Calculated properties

When CaTi₂S₄ [C2/m] is calculated with r²SCAN, the Drude plasma energy ħΩ_p is 0.86 eV, the root-mean-square Fermi velocity is 1.69 ×10⁵ m/s, the bulk resistivity × electron mean free path is 122 ×10⁻¹⁶ Ω m², the ωp,min is 0.70 eV, the Drude plasma energy (maximum over directions) is 0.98 eV and the ρ0λ along the best axis is 101 ×10⁻¹⁶ Ω m².
We ran r²SCAN on Ti₂Te [Cmcm] and found that its Drude plasma energy ħΩ_p is 3.19 eV, its root-mean-square Fermi velocity is 3.47 ×10⁵ m/s, its bulk resistivity × electron mean free path is 18.3 ×10⁻¹⁶ Ω m², its ωp,min is 2.85 eV, its Drude plasma energy (maximum over directions) is 3.39 eV and its ρ0λ along the best axis is 17.6 ×10⁻¹⁶ Ω m².
We ran r²SCAN on D019 Fe₃Ga [P6₃/mmc] and found that its Drude plasma energy ħΩ_p is 4.70 eV, its root-mean-square Fermi velocity is 4.75 ×10⁵ m/s, its bulk resistivity × electron mean free path is 13.3 ×10⁻¹⁶ Ω m², its ωp,min is 3.95 eV, its Drude plasma energy (maximum over directions) is 5.93 eV and its ρ0λ along the best axis is 9.56 ×10⁻¹⁶ Ω m².
We ran r2SCAN+rVV10 on La₂SeS [R-3m] and found that its Drude plasma energy ħΩ_p is 3.88 eV, its root-mean-square Fermi velocity is 5.54 ×10⁵ m/s, its bulk resistivity × electron mean free path is 19.8 ×10⁻¹⁶ Ω m², its ωp,min is 2.86 eV, its Drude plasma energy (maximum over directions) is 4.30 eV and its ρ0λ along the best axis is 16.9 ×10⁻¹⁶ Ω m².
When Fe6GaGe [P4/mmm] is calculated with r²SCAN, the Drude plasma energy ħΩ_p is 5.71 eV, the root-mean-square Fermi velocity is 5.34 ×10⁵ m/s, the bulk resistivity × electron mean free path is 10.0 ×10⁻¹⁶ Ω m², the ωp,min is 5.27 eV, the Drude plasma energy (maximum over directions) is 5.92 eV and the ρ0λ along the best axis is 9.81 ×10⁻¹⁶ Ω m².
When Mg4Pd2Sn3 [C2/m] is calculated with r²SCAN, the Drude plasma energy ħΩ_p is 5.15 eV, the root-mean-square Fermi velocity is 7.67 ×10⁵ m/s, the bulk resistivity × electron mean free path is 15.1 ×10⁻¹⁶ Ω m², the ωp,min is 4.86 eV, the Drude plasma energy (maximum over directions) is 5.46 eV and the ρ0λ along the best axis is 13.7 ×10⁻¹⁶ Ω m².
When BaAc2Tl3 [P4/mmm] is calculated with r²SCAN, the Drude plasma energy ħΩ_p is 4.07 eV, the root-mean-square Fermi velocity is 5.77 ×10⁵ m/s, the bulk resistivity × electron mean free path is 19.5 ×10⁻¹⁶ Ω m², the ωp,min is 3.34 eV, the Drude plasma energy (maximum over directions) is 4.39 eV and the ρ0λ along the best axis is 16.1 ×10⁻¹⁶ Ω m².
When Y₂PdPt₄Ga₃ [P-4m2] is calculated with r²SCAN, the Drude plasma energy ħΩ_p is 4.00 eV, the root-mean-square Fermi velocity is 5.50 ×10⁵ m/s, the bulk resistivity × electron mean free path is 17.9 ×10⁻¹⁶ Ω m², the ωp,min is 3.16 eV, the Drude plasma energy (maximum over directions) is 4.35 eV and the ρ0λ along the best axis is 15.1 ×10⁻¹⁶ Ω m².
When MgW₄O₁₂ [P-42m] is calculated with r2SCAN+U, the Drude plasma energy ħΩ_p is 2.84 eV, the root-mean-square Fermi velocity is 5.41 ×10⁵ m/s, the bulk resistivity × electron mean free path is 34.3 ×10⁻¹⁶ Ω m², the ωp,min is 0.47 eV, the Drude plasma energy (maximum over directions) is 3.46 eV and the ρ0λ along the best axis is 23.1 ×10⁻¹⁶ Ω m².
We ran r²SCAN on SrPd₄In₈ [I4/mmm] and found that its Drude plasma energy ħΩ_p is 4.53 eV, its root-mean-square Fermi velocity is 7.05 ×10⁵ m/s, its bulk resistivity × electron mean free path is 18.0 ×10⁻¹⁶ Ω m², its ωp,min is 4.08 eV, its Drude plasma energy (maximum over directions) is 4.73 eV and its ρ0λ along the best axis is 16.8 ×10⁻¹⁶ Ω m².
When Mg₃PdPt₂Ga₃ [P-62m] is calculated with r²SCAN, the Drude plasma energy ħΩ_p is 5.45 eV, the root-mean-square Fermi velocity is 8.00 ×10⁵ m/s, the bulk resistivity × electron mean free path is 14.4 ×10⁻¹⁶ Ω m², the ωp,min is 5.08 eV, the Drude plasma energy (maximum over directions) is 5.63 eV and the ρ0λ along the best axis is 14.4 ×10⁻¹⁶ Ω m².
When Li₃Ag₄Zn₂ [P-3m1] is calculated with r²SCAN, the Drude plasma energy ħΩ_p is 7.38 eV, the root-mean-square Fermi velocity is 10.5 ×10⁵ m/s, the bulk resistivity × electron mean free path is 9.95 ×10⁻¹⁶ Ω m², the ωp,min is 6.13 eV, the Drude plasma energy (maximum over directions) is 7.94 eV and the ρ0λ along the best axis is 8.70 ×10⁻¹⁶ Ω m².
We ran r²SCAN on Sr₂CoCuSn₄ [Amm2] and found that its Drude plasma energy ħΩ_p is 2.45 eV, its root-mean-square Fermi velocity is 3.80 ×10⁵ m/s, its bulk resistivity × electron mean free path is 33.8 ×10⁻¹⁶ Ω m², its ωp,min is 1.37 eV, its Drude plasma energy (maximum over directions) is 2.98 eV and its ρ0λ along the best axis is 23.1 ×10⁻¹⁶ Ω m².
We ran r²SCAN on La2Ce3YN6 [C2/m] and found that its Drude plasma energy ħΩ_p is 2.03 eV, its root-mean-square Fermi velocity is 2.11 ×10⁵ m/s, its bulk resistivity × electron mean free path is 29.9 ×10⁻¹⁶ Ω m², its ωp,min is 1.71 eV, its Drude plasma energy (maximum over directions) is 2.20 eV and its ρ0λ along the best axis is 25.4 ×10⁻¹⁶ Ω m².
We ran r²SCAN on Sr₂PdPt [P2₁/m] and found that its Drude plasma energy ħΩ_p is 1.79 eV, its root-mean-square Fermi velocity is 4.15 ×10⁵ m/s, its bulk resistivity × electron mean free path is 74.8 ×10⁻¹⁶ Ω m², its ωp,min is 1.48 eV, its Drude plasma energy (maximum over directions) is 2.15 eV and its ρ0λ along the best axis is 49.0 ×10⁻¹⁶ Ω m².
We ran r2SCAN+rVV10 on HfTe [P4/nmm] and found that its Drude plasma energy ħΩ_p is 2.61 eV, its root-mean-square Fermi velocity is 3.53 ×10⁵ m/s, its bulk resistivity × electron mean free path is 27.2 ×10⁻¹⁶ Ω m², its ωp,min is 2.15 eV, its Drude plasma energy (maximum over directions) is 2.81 eV and its ρ0λ along the best axis is 23.1 ×10⁻¹⁶ Ω m².
When Y₂MnPt₃Al₄ [P-4m2] is calculated with r²SCAN, the Drude plasma energy ħΩ_p is 3.02 eV, the root-mean-square Fermi velocity is 3.51 ×10⁵ m/s, the bulk resistivity × electron mean free path is 20.3 ×10⁻¹⁶ Ω m², the ωp,min is 1.88 eV, the Drude plasma energy (maximum over directions) is 3.46 eV and the ρ0λ along the best axis is 15.8 ×10⁻¹⁶ Ω m².
When Hf₄Pd [I4/mmm] is calculated with r²SCAN, the Drude plasma energy ħΩ_p is 3.59 eV, the root-mean-square Fermi velocity is 3.35 ×10⁵ m/s, the bulk resistivity × electron mean free path is 13.7 ×10⁻¹⁶ Ω m², the ωp,min is 3.27 eV, the Drude plasma energy (maximum over directions) is 3.74 eV and the ρ0λ along the best axis is 12.8 ×10⁻¹⁶ Ω m².
When 6H-BaCrO₃ is calculated with r2SCAN+U, the Drude plasma energy ħΩ_p is 0.64 eV, the root-mean-square Fermi velocity is 1.08 ×10⁵ m/s, the bulk resistivity × electron mean free path is 141 ×10⁻¹⁶ Ω m², the ωp,min is 0.49 eV, the Drude plasma energy (maximum over directions) is 0.86 eV and the ρ0λ along the best axis is 84.6 ×10⁻¹⁶ Ω m².
We ran r²SCAN on Rh₄Sb₃As [Pm] and found that its Drude plasma energy ħΩ_p is 3.08 eV, its root-mean-square Fermi velocity is 4.06 ×10⁵ m/s, its bulk resistivity × electron mean free path is 23.8 ×10⁻¹⁶ Ω m², its ωp,min is 2.83 eV, its Drude plasma energy (maximum over directions) is 3.38 eV and its ρ0λ along the best axis is 21.3 ×10⁻¹⁶ Ω m².
We ran r²SCAN on Sc₃Hf₂Al₃ [Immm] and found that its Drude plasma energy ħΩ_p is 3.10 eV, its root-mean-square Fermi velocity is 3.72 ×10⁵ m/s, its bulk resistivity × electron mean free path is 19.9 ×10⁻¹⁶ Ω m², its ωp,min is 1.20 eV, its Drude plasma energy (maximum over directions) is 3.81 eV and its ρ0λ along the best axis is 12.5 ×10⁻¹⁶ Ω m².
When SrZnGa₂Si [Imm2] is calculated with r²SCAN, the Drude plasma energy ħΩ_p is 4.23 eV, the root-mean-square Fermi velocity is 8.01 ×10⁵ m/s, the bulk resistivity × electron mean free path is 23.5 ×10⁻¹⁶ Ω m², the ωp,min is 3.04 eV, the Drude plasma energy (maximum over directions) is 5.19 eV and the ρ0λ along the best axis is 16.1 ×10⁻¹⁶ Ω m².
When La₃Sc₇Pt₄ [C2/m] is calculated with r²SCAN, the Drude plasma energy ħΩ_p is 2.02 eV, the root-mean-square Fermi velocity is 1.88 ×10⁵ m/s, the bulk resistivity × electron mean free path is 24.5 ×10⁻¹⁶ Ω m², the ωp,min is 1.79 eV, the Drude plasma energy (maximum over directions) is 2.40 eV and the ρ0λ along the best axis is 18.3 ×10⁻¹⁶ Ω m².
We ran r²SCAN on YSc₅As₆ [C2/m] and found that its Drude plasma energy ħΩ_p is 2.46 eV, its root-mean-square Fermi velocity is 6.97 ×10⁵ m/s, its bulk resistivity × electron mean free path is 57.7 ×10⁻¹⁶ Ω m², its ωp,min is 2.45 eV, its Drude plasma energy (maximum over directions) is 2.48 eV and its ρ0λ along the best axis is 56.7 ×10⁻¹⁶ Ω m².
When YScPtCu [Amm2] is calculated with r²SCAN, the Drude plasma energy ħΩ_p is 3.79 eV, the root-mean-square Fermi velocity is 4.20 ×10⁵ m/s, the bulk resistivity × electron mean free path is 15.8 ×10⁻¹⁶ Ω m², the ωp,min is 3.10 eV, the Drude plasma energy (maximum over directions) is 4.17 eV and the ρ0λ along the best axis is 13.2 ×10⁻¹⁶ Ω m².
When Rh2HfSi [Cmcm] is calculated with r²SCAN, the Drude plasma energy ħΩ_p is 3.80 eV, the root-mean-square Fermi velocity is 4.02 ×10⁵ m/s, the bulk resistivity × electron mean free path is 15.0 ×10⁻¹⁶ Ω m², the ωp,min is 3.06 eV, the Drude plasma energy (maximum over directions) is 4.85 eV and the ρ0λ along the best axis is 9.94 ×10⁻¹⁶ Ω m².
When MoPt2-type CrNi₂ is calculated with r²SCAN, the Drude plasma energy ħΩ_p is 3.27 eV, the root-mean-square Fermi velocity is 2.20 ×10⁵ m/s, the bulk resistivity × electron mean free path is 11.7 ×10⁻¹⁶ Ω m², the ωp,min is 2.96 eV, the Drude plasma energy (maximum over directions) is 3.57 eV and the ρ0λ along the best axis is 9.68 ×10⁻¹⁶ Ω m².
When PrNiB₄ [I4/mmm] is calculated with r²SCAN, the Drude plasma energy ħΩ_p is 2.71 eV, the root-mean-square Fermi velocity is 3.04 ×10⁵ m/s, the bulk resistivity × electron mean free path is 22.8 ×10⁻¹⁶ Ω m², the ωp,min is 2.71 eV, the Drude plasma energy (maximum over directions) is 2.72 eV and the ρ0λ along the best axis is 22.1 ×10⁻¹⁶ Ω m².
When NaLi₄Pa₃Se₈ [R-3m] is calculated with r²SCAN, the Drude plasma energy ħΩ_p is 0.97 eV, the root-mean-square Fermi velocity is 1.46 ×10⁵ m/s, the bulk resistivity × electron mean free path is 82.1 ×10⁻¹⁶ Ω m², the ωp,min is 0.77 eV, the Drude plasma energy (maximum over directions) is 1.05 eV and the ρ0λ along the best axis is 70.2 ×10⁻¹⁶ Ω m².
We ran r²SCAN on SrAu6Sn2 [P4/mmm] and found that its Drude plasma energy ħΩ_p is 4.92 eV, its root-mean-square Fermi velocity is 8.63 ×10⁵ m/s, its bulk resistivity × electron mean free path is 18.2 ×10⁻¹⁶ Ω m², its ωp,min is 4.35 eV, its Drude plasma energy (maximum over directions) is 5.17 eV and its ρ0λ along the best axis is 16.6 ×10⁻¹⁶ Ω m².
When LaY₃Mg₄ [P4/mmm] is calculated with r²SCAN, the Drude plasma energy ħΩ_p is 2.52 eV, the root-mean-square Fermi velocity is 2.72 ×10⁵ m/s, the bulk resistivity × electron mean free path is 23.4 ×10⁻¹⁶ Ω m², the ωp,min is 2.51 eV, the Drude plasma energy (maximum over directions) is 2.52 eV and the ρ0λ along the best axis is 22.9 ×10⁻¹⁶ Ω m².
We ran r²SCAN on RhGa₃ [Cmcm] and found that its Drude plasma energy ħΩ_p is 4.44 eV, its root-mean-square Fermi velocity is 6.23 ×10⁵ m/s, its bulk resistivity × electron mean free path is 16.3 ×10⁻¹⁶ Ω m², its ωp,min is 3.66 eV, its Drude plasma energy (maximum over directions) is 4.91 eV and its ρ0λ along the best axis is 14.4 ×10⁻¹⁶ Ω m².